Computed values

Q: What does r²SCAN+rVV10 give for BaAu2Te2S6 (space group P-1)?
A: The electric field gradient V_zz at Ba is 7.94 ×10²¹ V/m², the EFG asymmetry parameter η at the Ba site is 0.97, the magnitude of C_Q(Ba) is 45.3 MHz, the highest Ba NQR frequency is 26.0 MHz, the electric field gradient V_zz at Te is -30.8 ×10²¹ V/m² and the EFG asymmetry parameter η at the Te site is 0.06.

Task: estimate the r²SCAN+rVV10 result for K2SnP2 (space group Ibam).
Answer: electric field gradient V_zz at K 2.28 ×10²¹ V/m², EFG asymmetry parameter η at the K site 0.89, magnitude of C_Q(K) 3.33 MHz, highest K NQR frequency 1.87 MHz, electric field gradient V_zz at Sn -1.59 ×10²¹ V/m² and EFG asymmetry parameter η at the Sn site 0.46

Task: estimate the r²SCAN+rVV10 result for BaAsS2 (space group P21/c).
Answer: electric field gradient V_zz at Ba 6.99 ×10²¹ V/m², EFG asymmetry parameter η at the Ba site 0.68, magnitude of C_Q(Ba) 39.9 MHz, highest Ba NQR frequency 21.4 MHz, electric field gradient V_zz at As -16.3 ×10²¹ V/m² and EFG asymmetry parameter η at the As site 0.61

Q: What does r2SCAN give for Y2Au2Zn3 (space group C2/m)?
A: The electric field gradient V_zz at Y is 1.68 ×10²¹ V/m² and the EFG asymmetry parameter η at the Y site is 0.10.